crystal & case & method & remark & HOMO level of the slab's upper half relative to vacuum [eV] & vacuum-referenced CBM projected on the upper half of the slab [eV] \\
\hline
initially bare AlN(10$\bar{1}$0) surface at HCl coverage of 2.2 nm⁻² & 0.93 nm² surface cell & HSE06//r2SCAN+rVV10 & - & -7.33 & -2.85 \\
MgO(100), starting from the clean surface, with 2.8 O per nm² each exchanged for 2 F & 1.41 nm² surface cell & HSE06//r2SCAN+rVV10 & a rebuilt layer, which a real surface needn't reach & -7.13 & -1.45 \\